Computed values

formula & space group & system & theory & result \\
\hline
Ca₅FeSi₆O₁₈ & #2 & - & r2SCAN+U & pressure coefficient of the highest-frequency mode 7.6 cm-1/GPa; mode Grüneisen parameter of the highest-frequency phonon 0.72; min. Grüneisen γ (modes ≥ 50 cm-1) -2.2; bulk modulus 104 GPa \\
Ca2Ta2O7 & Fd-3m & holes & r2SCAN + SOC & maximum S²σ/τ at room temperature 15 ×10¹⁰ W/(m K² s); maximum S²σ/τ at 600 K 24 ×10¹⁰ W/(m K² s); maximum S²σ/τ at 900 K 25 ×10¹⁰ W/(m K² s) \\
ZnMnIn4S8 & Cm & at 600 K & r2SCAN+rVV10 & median heat-carrier speed in the least thermally conductive direction 1.6 km s⁻¹; median lifetime of heat-carrying phonons along the direction of lowest thermal conductivity 37 ps \\
EuIrP & #198 & - & DFT (r2SCAN) & average on-site force constant of Eu 80 N/m; average on-site force constant of Ir 227 N/m; average on-site force constant of P 225 N/m \\
MnPtAsO₆ & #15 & - & r2SCAN+U & shortest As–O bond length 1.81 Å; shortest Pt–O bond length 1.97 Å; shortest Mn–O bond length 1.99 Å \\
BaGeB₂S₆ & #1 & for T = 600 K & DFT (r2SCAN) & lattice thermal conductivity (κl) along [100] 1.9 W/(m K); κph ∥ b 1.6 W/(m K); c-axis lattice thermal conductivity 1.5 W/(m K) \\
Y₂In & #194 & - & DFT (r2SCAN) & rms vibrational amplitude of yttrium along a single axis at T = 298 K 0.106 Å; rms vibrational amplitude of indium along a single axis at T = 298 K 0.101 Å \\
Ga(IO₃)₃ & #173 & - & DFT (r2SCAN) & elastic stiffness C11 80.0 GPa; elastic stiffness C12 23.6 GPa; elastic stiffness C13 29.2 GPa; elastic stiffness C33 36.2 GPa; elastic stiffness C44 23.1 GPa \\